DFT results

* α-cristobalite SiO2(101) with 4.9 single silanols per nm², C atom (in C12H16HfN; bonded to 3 H and C; one of 2 alike) of the adsorbed product of the step O-Hf(MeCp)2(OMe)* + NH3 → O-Hf(MeCp)2(NH2)* + MeOH (earlier: Hf(MeCp)2Me(OMe) binds at O-H and loses Me as CH4), coverage 0.61 per nm²: HSE06 ΔSCF on r2SCAN+rVV10 geometries (remark: not checked against measurements; the product may have lower forms) core-level C 1s binding-energy shift (relative to C bonded to 3 H and C in gaseous Hf(MeCp)2Me(OMe)) 0.37 eV
* bare (-111) surface of monoclinic HfO2, C atom (bonded to 3 F and C; one of 2 alike) of intact adsorbed hexafluoroacetylacetone (enol), adsorbed at an areal density of 0.76/nm²: r2SCAN ΔSCF on r2SCAN+rVV10 geometries (remark: not checked against measurements; at best metastable, as a reacted form is lower) core-level C 1s binding-energy shift (relative to C bonded to 3 F and C in gaseous Hhfac, 1.34, 1.34, 1.34 and 1.52 Å from its heavy neighbours) -1.50 eV, initial-state part of the C 1s shift (relative to C bonded to 3 F and C in gaseous Hhfac, 1.34, 1.34, 1.34 and 1.52 Å from its heavy neighbours) -0.29 eV, final-state (screening) part of the C 1s shift (relative to C bonded to 3 F and C in gaseous Hhfac, 1.34, 1.34, 1.34 and 1.52 Å from its heavy neighbours) -1.21 eV
* Mo(110) surface with a 1/2 ML (2×1) oxygen overlayer in threefold sites, C atom (bonded to 3 H and C; 3.8 Å above the adsorbate-free surface's top heavy atom) of intact adsorbed acetylacetone (enol), adsorbed at an areal density of 0.89/nm²: PBEsol ΔSCF on r2SCAN+rVV10 geometries (remark: not checked against measurements; at best metastable, as a reacted form is lower; the hole is probably overscreened in this small cell) core-level C 1s binding-energy shift (relative to C bonded to 3 H and C in gaseous Hacac, 1.49 Å from its heavy neighbour, after adding the adsorbate-free surface's work function) -0.47 eV
* Ru(0001) (clean surface), C atom (in C12H10Mo; bonded to 2 C and Mo, and to 2 Ru of the surface; one of 2 alike) of reacted Mo(C6H6)2 (split into C12H10Mo (on Ru) and 2 × H (on Ru)), adsorbed at an areal density of 0.99/nm²: RPBE ΔSCF on r2SCAN+rVV10 geometries (remark: not checked against measurements; other products may be lower) core-level C 1s binding-energy shift (relative to C bonded to H, 2 C and Mo in gaseous Mo(C6H6)2, after adding the adsorbate-free surface's work function) -0.90 eV